Relaxed structures from a DFT study of these cases:
- an O vacancy with added S near the interface of amorphous SiO2 on amorphous InGaZnO4
- an O vacancy near the interface of amorphous SiO2 on amorphous InGaZnO4

They can include metastable forms and reference structures, such as a clean host or a free molecule. Learned potentials proposed many of the starting structures, and made any amorphous part.

A periodic cell (Ga20In20O149SSi35Zn20, charge +6), relaxed in r2SCAN:
245
Lattice="11 0 0 0 11 0 0 0 26.3236" pbc="T T T"
O 6.772 4.504 0.015
O 4.712 10.233 0.011
Si 9.242 10.056 0.123
O 7.588 10.035 0.201
O 6.655 1.845 0.47
Zn 0.38 5.648 0.482
O 1.498 7.388 0.487
Zn 8.717 2.089 0.568
O 4.549 3.637 0.643
O 9.851 0.477 0.66
O 1.963 2.313 0.677
O 1.986 10.257 0.651
Ga 6.162 0.117 0.78
In 5.266 5.75 0.858
O 9.442 5.933 0.908
O 9.842 8.914 1.139
O 6.373 7.606 1.253
In 0.834 0.708 1.51
Ga 0.648 8.546 1.689
In 8.429 7.416 1.767
Zn 2.89 3.627 1.858
O 1.016 4.606 2.083
O 9.096 3.025 2.201
Zn 5.293 8.778 2.509
O 3.366 8.438 2.571
O 6.051 10.618 2.561
O 4.427 5.39 2.73
Ga 10.747 3.431 2.829
O 0.774 9.997 2.929
O 0.048 7.335 3.014
O 5.952 2.638 3.232
O 0.548 1.794 3.296
O 3.27 0.407 3.429
Zn 7.861 2.365 3.483
O 8.15 8.394 3.572
Ga 2.523 9.72 3.561
Ga 5.628 4.373 3.725
O 2.842 3.299 3.828
Zn 0.817 5.749 3.757
Zn 3.856 6.973 3.756
O 7.122 5.444 3.857
Zn 7.537 10.165 3.885
In 5.192 0.927 4.13
O 8.597 0.717 4.235
O 10.468 4.335 4.453
O 5.315 8.097 4.497
Ga 2.488 1.665 4.588
In 9.951 8.038 4.65
In 10.622 0.494 4.765
O 2.516 6.093 4.908
Zn 6.93 7.207 4.875
Ga 3.037 4.346 5.329
In 8.53 4.822 5.306
O 2.488 9.022 5.273
O 6.345 10.749 5.429
O 7.423 3.01 5.525
O 4.862 4.488 5.489
O 1.468 0.749 5.737
O 10.488 9.667 5.704
O 4.051 1.706 5.801
O 8.588 6.852 5.812
O 0.161 6.817 5.921
Ga 1.847 7.463 6.049
Zn 5.242 9.182 6.159
Zn 10.791 3.429 6.258
In 7.906 1.076 6.457
O 10.015 1.67 6.465
O 1.766 3.678 6.478
Ga 5.966 3.553 6.63
In 2.049 10.255 7.056
O 9.522 4.627 7.207
Ga 10.017 6.469 7.41
O 6.163 7.877 7.374
O 4.175 10.159 7.534
Ga 4.399 1.011 7.569
O 5.962 1.978 7.624
O 6.78 4.854 7.634
Zn 10.041 9.636 7.576
O 2.083 8.194 7.698
O 8.206 10.399 7.68
Ga 1.846 2.875 8.099
Ga 7.581 8.716 8.179
O 9.296 7.952 8.274
O 4.203 4.934 8.429
O 0.462 10.677 8.384
Zn 10.202 1.322 8.518
O 2.779 1.384 8.493
O 8.362 2.09 8.507
O 0.477 5.987 8.6
Zn 5.772 6.36 8.556
Ga 7.99 3.944 8.707
O 0.272 3.009 8.996
S 3.305 4.223 9.359
Ga 6.746 1.538 9.515
In 2.01 7.159 9.455
Ga 10.698 4.683 9.642
O 5.059 0.656 9.655
O 8.922 5.194 9.696
In 4.769 9.562 9.747
O 4.117 7.519 9.781
O 6.872 9.039 9.871
O 6.775 3.337 10.129
Zn 0.878 9.971 10.179
O 4.035 3.333 10.345
O 2.638 5.21 10.296
O 6.287 6.128 10.589
In 3.235 1.242 10.742
O 2.817 10.217 10.749
O 10.238 10.821 10.723
O 7.536 0.754 11.01
O 1.2 8.235 11.023
In 8.369 9.825 11.149
Ga 8.092 6.024 11.169
O 9.743 2.75 11.408
O 0.188 5.186 11.361
Ga 4.929 7.084 11.442
Zn 5.596 4.349 11.539
O 8.989 7.541 11.692
O 1.393 2.01 11.762
Zn 1.596 3.978 11.765
Ga 10.631 1.242 11.857
In 7.772 2.621 11.97
O 4.843 8.828 12.036
O 7.983 4.713 12.445
In 0.18 7.101 12.422
O 5.794 2.748 12.642
O 4.466 5.736 12.621
Zn 9.958 4.249 12.705
O 3.599 1.232 12.84
In 2.746 9.207 12.779
O 2.289 7.026 13.244
O 7.725 9.621 13.152
O 9.916 0.349 13.378
O 2.462 4.252 13.421
Si 5.036 1.584 13.507
O 5.977 0.273 13.574
Zn 8.609 7.97 13.649
O 10.514 8.686 13.639
Ga 5.825 9.351 13.587
Si 3.18 5.704 13.712
O 1.373 10.58 13.656
O 10.296 5.815 13.805
In 1.956 2.11 14.013
O 10.792 2.883 14.028
Zn 7.926 0.314 14.101
O 6.454 7.657 14.141
Si 10.854 10.19 14.105
O 8.112 2.293 14.399
O 4.088 9.421 14.498
O 4.774 2.232 14.938
Si 9.589 2.756 15.101
O 6.394 5.271 15.316
O 3.576 5.742 15.29
Si 9.749 5.721 15.316
In 6.403 3.33 15.432
Si 6.857 6.77 15.442
O 8.539 6.84 15.374
O 9.143 4.236 15.634
O 10.388 10.274 15.665
O 1.948 2.233 15.989
Si 4.032 9.887 16.08
O 9.873 1.759 16.321
O 10.964 6.007 16.278
O 5.446 10.68 16.27
O 7.94 0.053 16.413
O 2.747 10.785 16.397
Si 9.576 0.206 16.701
O 6.437 7.514 16.796
Si 3.605 5.254 16.858
O 4.556 3.907 16.984
Si 2.383 1.2 17.134
O 4.078 8.664 17.106
Si 6.531 0.327 17.246
O 6.278 1.992 17.294
O 2.109 4.97 17.4
Si 0.638 5.614 17.684
Si 5.157 7.668 17.787
O 4.367 6.266 17.861
O 3.72 1.618 17.991
Si 4.894 2.689 18.007
O 1.22 1.051 18.229
O 9.908 10.863 18.217
O 0.769 7.047 18.392
O 10.652 4.622 18.505
O 6.466 10.774 18.743
Si 10.895 0.819 19.114
O 5.784 8.245 19.168
O 10.011 2.165 19.313
O 5.365 3.213 19.442
O 2.729 8.14 19.745
Si 10.311 3.676 19.782
Si 1.275 7.438 19.854
Si 5.911 9.716 19.872
O 3.079 4.024 20.351
O 4.414 10.056 20.385
O 0.281 0.132 20.504
O 0.262 8.484 20.55
O 0.612 3.562 20.71
Si 4.643 3.935 20.703
O 9.083 4.257 20.709
O 1.392 6.086 20.726
O 5.15 5.459 20.911
Si 3.404 8.943 20.983
Si 1.77 4.575 21.109
O 6.825 9.806 21.192
Si 0.663 9.828 21.37
O 2.236 9.74 21.765
O 4.112 7.799 21.914
O 4.871 3.073 22.05
Si 4.985 6.465 22.166
Si 8.768 4.034 22.28
O 7.433 3.179 22.534
O 6.486 6.934 22.507
O 1.963 4.553 22.704
Si 6.782 10.425 22.711
O 6.08 0.882 22.761
O 10.855 9.876 22.751
Si 6.046 2.466 22.975
O 10.068 3.37 22.971
O 8.897 8.085 22.968
O 8.345 10.675 23.095
O 8.552 5.44 23.183
Si 7.843 6.936 23.326
O 4.344 5.584 23.413
Si 9.45 9.556 23.413
O 6.087 9.436 23.771
Si 2.904 4.982 23.912
O 5.71 2.813 24.545
Si 10.501 3.304 24.522
O 0.679 2.216 24.743
O 2.244 6.234 24.731
O 2.929 3.634 24.854
O 7.509 6.971 24.947
O 2.84 8.982 24.983
O 9.732 9.586 25.011
O 2.961 0.843 25.078
O 10.822 4.78 25.154
O 9.068 3.005 25.293
Si 2.186 2.272 25.36
In 8.619 5.138 25.521
In 6.016 8.475 25.52
Si 2.688 7.492 25.638
Si 3.112 10.381 25.806
Si 5.854 3.14 26.111
O 4.257 7.186 26.075

A periodic cell (Ga20In20O149SSi35Zn20, charge +6), relaxed in r2SCAN:
245
Lattice="11 0 0 0 11 0 0 0 26.3236" pbc="T T T"
O 6.762 4.506 0.015
O 4.685 10.234 0.024
Si 9.241 10.069 0.12
O 7.586 10.042 0.196
O 6.645 1.851 0.483
Zn 0.377 5.675 0.468
O 1.498 7.397 0.486
O 9.842 0.497 0.649
Zn 8.702 2.096 0.569
O 4.538 3.649 0.641
O 1.936 10.246 0.64
O 1.961 2.317 0.668
Ga 6.15 0.12 0.771
In 5.265 5.756 0.867
O 9.443 5.955 0.913
O 9.855 8.94 1.141
O 6.363 7.623 1.251
In 0.822 0.737 1.507
Ga 0.684 8.598 1.681
In 8.428 7.445 1.758
Zn 2.879 3.632 1.852
O 1.012 4.629 2.063
O 9.069 3.079 2.177
Zn 5.262 8.806 2.498
O 6.04 10.634 2.549
O 3.32 8.492 2.57
O 4.399 5.417 2.726
Ga 10.723 3.471 2.809
O 0.765 10.053 2.947
O 0.072 7.391 3.01
O 5.933 2.673 3.224
O 0.518 1.841 3.264
O 3.276 0.451 3.445
Zn 7.841 2.398 3.454
O 8.143 8.412 3.562
Ga 2.511 9.774 3.599
Ga 5.607 4.407 3.726
Zn 0.816 5.787 3.719
Zn 3.822 7.011 3.732
O 2.848 3.317 3.812
O 7.096 5.489 3.826
Zn 7.538 10.187 3.857
In 5.201 0.953 4.128
O 8.591 0.753 4.197
O 10.452 4.399 4.421
O 5.292 8.118 4.463
Ga 2.522 1.709 4.638
In 9.944 8.06 4.639
In 10.636 0.504 4.705
O 2.49 6.143 4.897
Zn 6.909 7.242 4.879
Ga 3.015 4.4 5.291
In 8.512 4.851 5.256
O 2.496 9.055 5.298
O 6.351 10.753 5.393
O 7.398 3.06 5.508
O 4.838 4.525 5.483
O 1.48 0.715 5.692
O 10.432 9.704 5.691
O 4.079 1.75 5.834
O 8.576 6.869 5.799
O 0.143 6.854 5.929
Ga 1.823 7.51 6.058
Zn 5.207 9.219 6.109
Zn 10.797 3.495 6.231
In 7.941 1.114 6.397
O 10.048 1.724 6.375
O 1.749 3.66 6.396
Ga 5.9 3.524 6.617
In 2.054 10.305 7.094
O 9.468 4.655 7.187
O 6.191 7.913 7.285
Ga 9.982 6.502 7.398
O 6.049 1.892 7.536
O 4.177 10.159 7.523
Ga 4.418 1.017 7.621
O 6.662 4.858 7.645
Zn 10.038 9.672 7.573
O 2.048 8.229 7.719
O 8.212 10.462 7.653
Ga 2.038 2.992 8.064
Ga 7.568 8.795 8.11
O 3.703 3.971 8.349
O 9.259 7.987 8.266
Zn 10.33 1.427 8.389
O 8.47 2.107 8.45
O 0.444 10.707 8.404
O 2.751 1.372 8.474
Ga 7.99 3.944 8.627
O 0.426 6.037 8.599
Zn 5.929 6.455 8.554
O 0.446 3.078 8.977
Ga 6.804 1.48 9.387
In 2.023 7.116 9.435
O 5.052 0.672 9.598
Ga 10.755 4.687 9.643
O 8.95 5.108 9.717
O 4.144 7.487 9.702
In 4.749 9.572 9.715
S 4.01 4.437 9.793
O 6.854 9.135 9.793
O 6.708 3.289 9.919
O 2.678 5.17 10.175
Zn 0.867 9.937 10.19
O 6.425 6.381 10.49
In 3.203 1.221 10.749
O 3.829 3.257 10.726
O 2.821 10.203 10.745
O 10.246 10.753 10.803
O 7.53 0.776 10.961
O 1.25 8.197 11.036
Ga 8.135 6.084 11.082
In 8.354 9.832 11.095
O 0.258 5.133 11.377
Ga 4.968 7.061 11.358
O 9.657 2.737 11.49
Zn 1.786 3.952 11.646
In 7.614 2.766 11.719
O 9.051 7.555 11.68
O 1.336 1.973 11.817
Ga 10.579 1.224 11.879
O 4.832 8.797 12.012
O 7.9 4.818 12.422
In 0.171 7.073 12.418
Zn 10.049 4.174 12.72
O 4.469 5.888 12.742
In 2.741 9.17 12.773
O 3.635 1.34 12.857
O 5.892 2.901 12.873
Zn 6.077 4.878 13.117
O 7.692 9.605 13.098
O 2.228 7.053 13.338
O 9.925 0.326 13.427
O 2.44 4.303 13.424
O 5.983 0.315 13.517
Ga 5.821 9.373 13.544
Si 5.061 1.652 13.566
Zn 8.613 7.984 13.645
O 10.499 8.643 13.683
O 1.381 10.517 13.674
Si 3.122 5.744 13.779
O 10.233 5.768 13.789
Zn 7.939 0.381 13.922
In 1.932 2.134 13.991
O 10.797 2.874 14.106
Si 10.863 10.15 14.138
O 6.472 7.659 14.201
O 8.133 2.25 14.544
O 4.125 9.446 14.48
O 4.812 2.192 15.047
O 6.445 5.171 15.057
Si 9.608 2.717 15.187
O 3.588 5.713 15.347
Si 9.757 5.676 15.324
Si 6.874 6.7 15.441
O 8.538 6.786 15.411
In 6.494 3.202 15.6
O 9.141 4.208 15.709
O 10.419 10.241 15.703
O 1.991 2.186 15.972
Si 4.085 9.871 16.074
O 0.004 5.961 16.248
O 5.493 10.665 16.292
O 9.934 1.725 16.4
O 7.979 0.019 16.511
O 2.795 10.737 16.452
Si 9.61 0.167 16.748
Si 3.582 5.204 16.912
O 6.405 7.187 16.876
O 4.637 3.921 17.048
O 4.166 8.595 17.033
Si 2.408 1.173 17.134
Si 6.57 0.281 17.3
O 6.311 1.957 17.397
O 2.085 4.859 17.409
Si 0.635 5.564 17.678
Si 5.133 7.576 17.823
O 3.728 1.617 18.009
O 4.237 6.244 17.96
Si 4.908 2.667 18.07
O 1.247 1.05 18.235
O 9.966 10.814 18.259
O 0.8 7.003 18.366
O 10.617 4.608 18.5
O 6.466 10.729 18.79
Si 10.931 0.809 19.131
O 5.785 8.202 19.167
O 10.024 2.143 19.325
O 5.368 3.18 19.506
O 2.729 8.13 19.735
Si 10.3 3.66 19.786
Si 1.271 7.432 19.831
Si 5.906 9.665 19.899
O 3.078 4.045 20.364
O 4.41 10.017 20.401
O 0.333 0.149 20.53
O 0.258 8.497 20.5
O 0.608 3.573 20.705
Si 4.632 3.923 20.747
O 9.065 4.234 20.707
O 1.371 6.097 20.731
O 5.175 5.435 20.943
Si 3.394 8.91 20.993
Si 1.758 4.589 21.115
O 6.814 9.75 21.221
Si 0.663 9.814 21.366
O 2.228 9.695 21.783
O 4.096 7.762 21.917
O 4.831 3.058 22.093
Si 4.987 6.447 22.19
Si 8.748 4.022 22.28
O 7.407 3.174 22.529
O 6.475 6.944 22.532
O 6.073 0.869 22.746
O 1.952 4.565 22.708
O 10.841 9.851 22.735
Si 6.77 10.409 22.724
Si 6.03 2.45 22.988
O 10.052 3.36 22.967
O 8.892 8.073 22.976
O 8.334 10.663 23.099
O 8.537 5.429 23.179
Si 7.84 6.926 23.339
O 4.343 5.569 23.433
Si 9.443 9.546 23.415
O 6.065 9.443 23.795
Si 2.897 4.973 23.92
Si 10.485 3.304 24.519
O 5.708 2.789 24.559
O 0.664 2.216 24.74
O 2.237 6.222 24.742
O 2.925 3.617 24.843
O 7.512 6.965 24.959
O 2.831 8.975 24.981
O 9.734 9.592 25.009
O 2.935 0.829 25.076
O 10.807 4.781 25.151
O 9.051 3.007 25.288
Si 2.173 2.264 25.353
In 8.614 5.136 25.541
In 6.011 8.47 25.533
Si 2.685 7.487 25.64
Si 3.088 10.371 25.81
Si 5.843 3.142 26.121
O 4.253 7.184 26.075

A periodic cell (Ga20In20O149SSi35Zn20, charge +6), relaxed in r2SCAN:
245
Lattice="11 0 0 0 11 0 0 0 26.3236" pbc="T T T"
O 6.781 4.477 0.038
Si 9.257 10.01 0.126
O 7.602 9.997 0.175
O 6.674 1.813 0.481
Zn 0.384 5.635 0.473
O 1.493 7.376 0.482
O 9.863 0.439 0.646
Zn 8.739 2.051 0.563
O 4.552 3.605 0.646
O 1.994 10.232 0.631
O 1.979 2.3 0.665
Ga 6.177 0.08 0.757
In 5.256 5.723 0.851
O 9.45 5.909 0.912
O 6.369 7.572 1.244
O 9.842 8.879 1.163
In 0.854 0.684 1.481
Ga 0.659 8.515 1.709
In 8.418 7.372 1.779
Zn 2.885 3.624 1.865
O 1.022 4.591 2.063
O 9.104 3.018 2.183
Zn 5.272 8.735 2.501
O 6.065 10.562 2.526
O 3.338 8.412 2.58
O 4.404 5.355 2.715
Ga 10.759 3.41 2.816
O 0.781 9.978 2.929
O 0.089 7.294 3.026
O 0.549 1.768 3.244
O 5.949 2.615 3.195
O 3.289 0.385 3.355
Zn 7.865 2.318 3.44
O 8.155 8.318 3.592
Ga 2.525 9.707 3.592
Ga 5.625 4.349 3.697
Zn 0.864 5.706 3.762
Zn 3.836 6.939 3.757
O 2.764 3.314 3.852
O 7.122 5.407 3.862
Zn 7.541 10.091 3.853
In 5.212 0.88 4.07
O 8.613 0.65 4.164
Ga 2.503 1.632 4.526
O 10.509 4.298 4.457
O 5.325 8.037 4.456
In 9.964 7.964 4.65
In 10.641 0.412 4.681
O 2.531 6.062 4.945
Zn 6.925 7.15 4.948
In 8.548 4.751 5.284
O 2.547 8.988 5.298
Ga 3.036 4.309 5.381
O 6.347 10.694 5.368
O 7.462 2.92 5.45
O 4.864 4.432 5.462
O 1.502 0.609 5.587
O 4.069 1.687 5.724
O 10.483 9.609 5.684
O 8.627 6.769 5.817
O 0.183 6.774 5.947
Ga 1.859 7.451 6.077
Zn 5.201 9.144 6.091
Zn 10.883 3.384 6.253
In 7.968 0.997 6.366
O 10.086 1.629 6.379
Ga 5.979 3.433 6.527
O 1.831 3.688 6.622
In 2.02 10.263 7.082
O 9.555 4.55 7.198
O 6.205 7.799 7.23
O 6.838 4.792 7.423
Ga 10.012 6.42 7.407
Ga 4.359 0.955 7.482
O 5.977 1.842 7.5
O 4.22 10.093 7.513
Zn 10.033 9.527 7.551
O 8.223 10.337 7.594
O 2.011 8.203 7.728
Ga 7.537 8.697 8.112
O 2.644 1.142 8.234
Ga 1.94 2.809 8.209
O 9.232 7.877 8.288
Zn 10.246 1.284 8.427
O 8.411 2.024 8.395
Zn 5.868 6.262 8.384
O 0.383 10.608 8.393
Ga 8.058 3.898 8.521
O 4.156 5.083 8.502
O 0.445 5.955 8.638
O 0.326 2.965 9.054
Ga 6.702 1.518 9.334
In 1.985 7.106 9.464
O 4.951 0.736 9.629
O 3.293 3.14 9.619
Ga 10.706 4.63 9.675
O 8.909 5.095 9.68
In 4.692 9.63 9.707
O 6.676 3.346 9.782
O 4.002 7.64 9.828
O 6.811 9.187 9.752
S 3.995 4.533 9.896
Zn 0.832 9.974 10.203
O 6.339 6.401 10.383
O 2.739 5.266 10.473
O 10.209 10.89 10.744
In 3.218 1.288 10.831
O 2.758 10.295 10.815
O 7.461 0.86 10.913
Ga 8.068 6.155 10.974
O 1.187 8.239 11.034
In 8.31 9.931 11.022
Ga 4.953 7.145 11.349
O 0.153 5.2 11.399
O 9.626 2.824 11.499
In 7.574 2.875 11.593
O 8.976 7.617 11.622
Zn 1.656 4.075 11.748
O 1.336 2.091 11.838
Ga 10.575 1.323 11.859
O 4.852 8.882 12.034
O 7.861 4.903 12.352
In 0.106 7.144 12.416
O 5.824 3.012 12.697
Zn 9.905 4.283 12.746
O 4.497 6.024 12.81
In 2.736 9.2 12.775
O 3.626 1.52 12.89
O 7.673 9.743 13.031
Zn 6.071 4.946 13.137
O 9.942 0.429 13.41
O 2.197 7.116 13.358
O 5.961 0.447 13.518
O 2.47 4.384 13.452
Ga 5.824 9.492 13.538
Si 5.088 1.814 13.551
Zn 8.546 8.077 13.58
O 10.421 8.727 13.642
O 1.37 10.543 13.665
Zn 7.937 0.508 13.837
Si 3.135 5.84 13.808
O 10.137 5.875 13.813
In 1.91 2.261 14.026
O 10.788 2.998 14.115
Si 10.843 10.217 14.113
O 6.586 7.795 14.232
O 8.132 2.337 14.537
O 4.141 9.509 14.491
O 4.908 2.417 15.012
O 6.473 5.287 15.055
Si 9.606 2.788 15.192
Si 9.741 5.748 15.373
O 3.585 5.79 15.381
Si 6.913 6.806 15.48
O 8.561 6.861 15.567
In 6.587 3.342 15.688
O 9.107 4.268 15.742
O 10.398 10.299 15.675
O 2.01 2.289 15.998
Si 4.086 9.956 16.077
O 0.051 5.943 16.235
O 5.486 10.767 16.29
O 9.94 1.779 16.387
O 2.793 10.831 16.424
O 7.979 0.08 16.54
Si 9.609 0.219 16.739
Si 3.592 5.269 16.942
O 6.359 7.281 16.884
Si 2.419 1.25 17.143
O 4.679 4.012 17.096
O 4.146 8.704 17.07
Si 6.571 0.348 17.312
O 6.334 2.03 17.411
O 2.109 4.877 17.444
Si 0.655 5.579 17.687
Si 5.102 7.664 17.844
O 3.75 1.684 18.002
O 4.207 6.334 17.985
Si 4.931 2.731 18.088
O 1.268 1.115 18.249
O 10.001 10.847 18.237
O 0.814 7.026 18.364
O 10.621 4.631 18.503
O 6.438 10.793 18.8
Si 10.949 0.835 19.13
O 5.774 8.263 19.188
O 10.03 2.161 19.328
O 5.4 3.197 19.536
O 2.742 8.176 19.742
Si 10.305 3.679 19.788
Si 1.296 7.452 19.83
Si 5.906 9.722 19.92
O 3.089 4.016 20.366
O 0.348 0.154 20.519
O 0.27 8.498 20.509
O 4.417 10.062 20.453
O 0.614 3.595 20.704
O 9.069 4.244 20.709
O 1.423 6.107 20.712
Si 4.641 3.926 20.769
O 5.154 5.448 20.95
Si 3.401 8.938 21.018
Si 1.78 4.594 21.108
O 6.842 9.788 21.223
Si 0.664 9.822 21.369
O 2.224 9.708 21.806
O 4.101 7.779 21.929
O 4.843 3.064 22.115
Si 4.988 6.461 22.198
Si 8.759 4.009 22.282
O 7.421 3.156 22.526
O 6.487 6.936 22.523
O 1.97 4.57 22.701
O 10.826 9.867 22.727
Si 6.775 10.402 22.745
O 6.077 0.862 22.771
Si 6.043 2.444 23.001
O 10.062 3.343 22.962
O 8.901 8.057 22.972
O 8.544 5.412 23.183
O 8.329 10.643 23.162
Si 7.848 6.91 23.337
O 4.353 5.581 23.445
Si 9.45 9.524 23.432
O 6.052 9.414 23.782
Si 2.907 4.974 23.922
Si 10.503 3.282 24.514
O 5.732 2.785 24.57
O 0.689 2.202 24.731
O 2.235 6.217 24.739
O 2.938 3.617 24.843
O 7.516 6.941 24.956
O 2.845 8.961 24.967
O 9.771 9.527 25.021
O 2.967 0.825 25.061
O 10.817 4.761 25.144
O 9.072 2.976 25.286
Si 2.197 2.255 25.351
In 8.622 5.106 25.536
In 6.016 8.442 25.527
Si 2.684 7.48 25.639
Si 3.12 10.361 25.789
Si 5.867 3.109 26.136
O 4.25 7.167 26.078
O 4.717 10.211 26.317

A periodic cell (Ga20In20O149SSi35Zn20, charge +6), relaxed in HSE06:
245
Lattice="11 0 0 0 11 0 0 0 26.3236" pbc="T T T"
O 6.745 4.514 0.006
Si 9.236 10.065 0.096
O 7.588 10.044 0.183
O 6.634 1.852 0.473
Zn 8.702 2.09 0.54
Zn 0.353 5.666 0.454
O 1.488 7.403 0.482
O 9.848 0.487 0.612
O 1.945 2.297 0.636
O 4.532 3.646 0.633
O 1.973 10.268 0.622
Ga 6.149 0.117 0.754
In 5.246 5.75 0.859
O 9.415 5.971 0.878
O 9.841 8.939 1.123
O 6.356 7.614 1.224
In 0.818 0.709 1.476
In 8.411 7.461 1.714
Ga 0.648 8.564 1.683
Zn 2.856 3.589 1.84
O 0.983 4.599 2.049
O 9.059 3.055 2.162
Zn 5.262 8.799 2.495
O 6.043 10.624 2.531
O 3.336 8.462 2.575
O 4.42 5.404 2.724
Ga 10.709 3.435 2.8
O 0.779 10.018 2.903
O 0.045 7.363 3.006
O 0.483 1.794 3.227
O 5.925 2.637 3.244
Zn 7.837 2.377 3.444
O 3.286 0.411 3.463
O 8.144 8.396 3.529
Ga 2.507 9.742 3.579
Ga 5.6 4.372 3.724
Zn 0.795 5.756 3.702
Zn 3.828 6.988 3.745
O 2.816 3.276 3.811
O 7.094 5.433 3.833
Zn 7.542 10.176 3.849
In 5.201 0.919 4.13
O 8.588 0.743 4.206
O 10.436 4.361 4.414
O 5.296 8.102 4.47
In 9.926 8.032 4.628
In 10.627 0.502 4.706
Ga 2.537 1.666 4.652
Zn 6.915 7.206 4.811
O 2.477 6.105 4.886
Ga 3.001 4.363 5.282
In 8.512 4.832 5.256
O 2.459 9.022 5.277
O 6.353 10.739 5.387
O 7.404 3.043 5.518
O 4.821 4.475 5.474
O 10.395 9.692 5.642
O 1.472 0.676 5.681
O 4.071 1.712 5.83
O 8.567 6.846 5.768
O 0.13 6.845 5.923
Ga 1.817 7.473 6.042
Zn 5.231 9.205 6.128
Zn 10.794 3.482 6.235
In 7.943 1.105 6.394
O 10.049 1.707 6.377
O 1.748 3.631 6.401
Ga 5.908 3.51 6.611
In 2.05 10.26 7.074
O 9.462 4.654 7.18
O 6.19 7.933 7.333
Ga 9.982 6.492 7.393
O 6.021 1.884 7.536
Zn 10.04 9.658 7.532
O 4.153 10.157 7.525
Ga 4.389 1.01 7.628
O 6.66 4.847 7.631
O 8.224 10.46 7.638
O 2.07 8.187 7.694
Ga 2.027 2.995 8.082
Ga 7.576 8.81 8.133
O 9.254 7.979 8.236
Zn 10.322 1.413 8.391
O 8.452 2.106 8.432
O 3.659 4.011 8.368
O 0.452 10.669 8.392
O 2.753 1.392 8.504
Zn 5.947 6.444 8.549
Ga 7.993 3.942 8.609
O 0.419 6.039 8.603
O 0.429 3.085 8.976
Ga 6.779 1.496 9.373
In 2.01 7.129 9.435
O 5.038 0.663 9.607
Ga 10.75 4.696 9.651
O 8.943 5.097 9.716
O 4.12 7.522 9.737
In 4.748 9.576 9.733
S 3.979 4.456 9.8
O 6.865 9.175 9.807
O 6.703 3.3 9.896
O 2.68 5.206 10.199
Zn 0.861 9.945 10.209
O 6.422 6.407 10.485
O 3.789 3.272 10.714
In 3.217 1.224 10.783
O 2.822 10.215 10.791
O 10.244 10.787 10.815
O 7.516 0.812 10.942
O 1.225 8.188 11.022
Ga 8.131 6.092 11.073
In 8.345 9.893 11.099
O 0.247 5.134 11.384
Ga 4.963 7.071 11.364
O 9.65 2.727 11.537
In 7.614 2.795 11.681
Zn 1.781 3.967 11.659
O 9.054 7.545 11.683
Ga 10.595 1.232 11.923
O 1.348 1.981 11.856
O 4.839 8.799 12.039
O 7.894 4.828 12.407
In 0.158 7.083 12.418
Zn 10.035 4.183 12.739
O 4.484 5.908 12.765
In 2.757 9.169 12.803
O 3.653 1.389 12.887
O 5.915 2.909 12.852
Zn 6.084 4.875 13.147
O 7.691 9.632 13.081
O 2.238 7.071 13.337
O 2.447 4.332 13.433
O 5.993 0.336 13.539
O 9.941 0.318 13.454
Si 5.092 1.683 13.578
Zn 8.599 7.995 13.633
Ga 5.835 9.389 13.552
O 10.481 8.633 13.696
O 1.382 10.466 13.691
Si 3.133 5.77 13.79
O 10.24 5.775 13.802
Zn 7.951 0.397 13.944
In 1.961 2.204 14.011
O 10.813 2.879 14.125
O 6.529 7.685 14.235
Si 10.866 10.13 14.158
O 4.153 9.458 14.499
O 8.153 2.26 14.589
O 4.87 2.249 15.049
O 6.473 5.183 15.08
Si 9.634 2.718 15.211
Si 9.781 5.68 15.34
O 3.588 5.728 15.359
Si 6.913 6.708 15.467
O 8.568 6.781 15.451
In 6.544 3.223 15.641
O 9.176 4.21 15.734
O 10.411 10.224 15.719
O 2.021 2.178 15.98
Si 4.111 9.885 16.089
O 0.036 5.965 16.249
O 5.505 10.695 16.313
O 9.966 1.714 16.409
O 7.991 0.039 16.546
O 2.814 10.734 16.471
Si 9.623 0.164 16.765
Si 3.591 5.224 16.925
O 6.435 7.19 16.898
O 4.205 8.607 17.038
Si 2.426 1.169 17.146
O 4.634 3.937 17.067
Si 6.58 0.303 17.324
O 6.321 1.979 17.418
O 2.099 4.889 17.432
Si 0.643 5.581 17.688
Si 5.162 7.587 17.83
O 3.742 1.621 18.015
O 4.257 6.264 17.961
Si 4.908 2.682 18.078
O 1.266 1.048 18.244
O 9.988 10.816 18.273
O 0.781 7.021 18.374
O 10.623 4.62 18.5
O 6.467 10.748 18.808
Si 10.95 0.816 19.137
O 5.804 8.216 19.174
O 10.047 2.151 19.32
O 5.357 3.186 19.517
O 2.715 8.152 19.73
Si 10.3 3.671 19.78
Si 1.264 7.449 19.833
Si 5.91 9.676 19.906
O 3.068 4.044 20.389
O 4.413 10.018 20.404
O 0.348 0.161 20.538
O 0.254 8.509 20.507
O 0.597 3.599 20.711
O 9.051 4.23 20.687
O 1.38 6.113 20.724
Si 4.622 3.921 20.758
O 5.166 5.43 20.946
Si 3.389 8.917 20.988
Si 1.75 4.607 21.121
O 6.816 9.764 21.225
Si 0.667 9.823 21.369
O 2.23 9.7 21.786
O 4.087 7.762 21.902
O 4.827 3.05 22.096
Si 4.973 6.449 22.181
Si 8.733 4.023 22.26
O 7.398 3.173 22.514
O 6.459 6.946 22.524
O 1.927 4.593 22.713
O 10.838 9.853 22.733
Si 6.775 10.412 22.727
O 6.078 0.87 22.761
O 10.033 3.364 22.948
Si 6.029 2.45 22.987
O 8.884 8.07 22.954
O 8.338 10.661 23.097
O 8.519 5.43 23.153
Si 7.83 6.926 23.317
O 4.321 5.579 23.422
Si 9.44 9.537 23.402
O 6.077 9.441 23.794
Si 2.882 4.984 23.919
Si 10.473 3.318 24.496
O 5.712 2.797 24.554
O 0.654 2.234 24.713
O 2.913 3.62 24.829
O 2.233 6.224 24.755
O 7.503 6.962 24.933
O 2.929 0.834 25.035
O 2.832 8.976 24.973
O 9.725 9.566 24.995
O 10.784 4.793 25.126
Si 2.161 2.262 25.324
O 9.046 3.024 25.273
In 8.595 5.139 25.519
In 5.995 8.458 25.514
Si 2.678 7.496 25.642
Si 3.097 10.384 25.781
Si 5.837 3.145 26.114
O 4.244 7.183 26.074
O 4.694 10.246 26.309
